Mg4PtCu (space group I422, #97) / PET-OMat-S (machine-learned potential) / compression modulus 65 GPa
BeZn3Se2S2 (space group Cmm2, #35) / DFT (r2SCAN) / compression modulus 75 GPa
GaAl3As2Sb2 (space group Pm) / PET-OMAD-S+D3(BJ) (machine-learned potential) / compression modulus 62 GPa
Ta2Mo2CN3 (space group P3m1, #156) / PET-OMat-S (machine-learned potential) / compression modulus 321 GPa
FeNiRh4S8 (space group F-43m, #216) / MACE-MPA-0 (machine-learned potential) / compression modulus 96 GPa
InSbO3 (space group R3m, #160) / DFT-PBEsol / compression modulus 79 GPa
CaAuSb (space group P63mc) / DFT (r2SCAN) / compression modulus 50 GPa
Fe2CoPd (space group P4/mmm, #123) / SevenNet-l3i5 (machine-learned potential) / compression modulus 130 GPa
Ti4Mn4Co4Sn3Ge (space group P-43m, #215) / DFT-PBEsol / compression modulus 203 GPa
NbWMo2 (space group F-43m, #216) / DFT-PBEsol / compression modulus 265 GPa
MgYHgTl (space group F-43m, #216) / DFT-PBEsol / compression modulus 62 GPa
Sn2PtS3Se3 (space group P3m1) / BEEF-vdW / compression modulus 23 GPa
InAlGaAs2Sb (space group P1, #1) / DFT-PBEsol (remark: doubtful: it relaxed to a cell whose proportions differ from the given one's by over 8%) / compression modulus 59 GPa
Pd5AgSn3 (space group P63/mcm) / MACE-MPA-0 (machine-learned potential) / compression modulus 113 GPa
Ba2CP2Br2 (space group C2/m, #12) / DFT-PBEsol / compression modulus 28 GPa
MgAl2SnO6 (space group R3, #146) / MACE-MPA-0 (machine-learned potential) / compression modulus 178 GPa